DFT results

According to r2SCAN with independent particles and HSE06's gap, where absorption reaches 1 per μm, ZnMg₂Te₃ in Cc (gap: HSE06, wavelength: 440, thickness: 500) has a photon energy at which the absorption coefficient reaches 1 μm⁻¹ of 2.89 eV.
At the r2SCAN with independent particles and HSE06's gap, where absorption reaches 1 per μm level, pyrochlore yttrium digermanate in Fd3̄m (remark: by direct transitions alone, 0.41 eV above the indirect gap) shows a photon energy at which the absorption coefficient reaches 1 μm⁻¹ of 5.60 eV.
According to r2SCAN with independent particles and r2SCANh's gap, where absorption reaches 1 per μm, chalcopyrite ZnGeP2 in I-42d (gap: own, wavelength: 589, thickness: 500) (remark: by direct transitions alone, 0.54 eV above the indirect gap) has a photon energy at which the absorption coefficient reaches 1 μm⁻¹ of 2.47 eV.
According to r2SCAN with independent particles and HSE06's gap, where absorption reaches 1 per μm, double perovskite strontium yttrium niobate (remark: by direct transitions alone, 0.20 eV above the indirect gap) has a photon energy at which the absorption coefficient reaches 1 μm⁻¹ of 5.09 eV.
According to r2SCAN with independent particles and G0W0's gap, where absorption reaches 1 per μm, Mg₄Te₃Se in P4̄m2 (gap: G0W0, wavelength: 589, thickness: 10000) has a photon energy at which the absorption coefficient reaches 1 μm⁻¹ of 3.99 eV.
At the r2SCAN with independent particles and HSE06's gap, where absorption reaches 1 per μm level, bismuth metasilicate in Cmc2₁ (gap: HSE06, wavelength: 248, thickness: 500) shows a photon energy at which the absorption coefficient reaches 1 μm⁻¹ of 4.11 eV.
At the r2SCAN with independent particles and r2SCANh's gap, where absorption reaches 1 per μm level, Sn₄GeTe₄Se in R3m (gap: own, wavelength: 589, thickness: 500) (remark: by direct transitions alone, 0.27 eV above the indirect gap) shows a photon energy at which the absorption coefficient reaches 1 μm⁻¹ of 0.81 eV.
At the an independent-particle absorption spectrum (r2SCAN, shifted to G0W0's gap) level, tetradymite-type Sb2Te2Se in R-3m (remark: 0.37 eV above the gap) shows a photon energy at which the absorption coefficient reaches 1 μm⁻¹ of 0.75 eV.
At the r2SCAN+U with independent particles and HSE06's gap, where absorption reaches 1 per μm level, NiGeTeO6 in P42nm (gap: HSE06, wavelength: 413, thickness: 200) (remark: 0.77 eV above the gap) shows a photon energy at which the absorption coefficient reaches 1 μm⁻¹ of 3.47 eV.
At the an independent-particle absorption spectrum (r2SCAN+rVV10, shifted to G0W0's gap) level, ZnBa₂Sb₂ in Ibam (remark: by direct transitions alone, 0.29 eV above the indirect gap) shows a photon energy at which the absorption coefficient reaches 1 μm⁻¹ of 1.26 eV.
According to r2SCAN with independent particles and HSE06's gap, where absorption reaches 1 per μm, chalcopyrite copper aluminium ditelluride (gap: HSE06, wavelength: 1550, thickness: 500) has a photon energy at which the absorption coefficient reaches 1 μm⁻¹ of 2.30 eV.
According to r2SCAN with independent particles and HSE06's gap, where absorption reaches 1 per μm, zavaritskite (bismuthyl fluoride) (remark: 0.65 eV above the gap) has a photon energy at which the absorption coefficient reaches 1 μm⁻¹ of 5.15 eV.